When the reaction (CH3)2NNH2* → N(CH3)2* + NH2* on Ru(0001) precovered with 1.9 (Cp) per nm² (1.59 nm² cell) is calculated with rev-vdW-DF2, the N-N distance in the transition state (breaking bond) is 1.86 Å, the magnitude of the transition state's imaginary frequency (rigid slab) is 397 cm-1, the net Bader charge on the adsorbate in the transition state is -0.13 e and the zero-point correction to the forward barrier is -0.09 eV.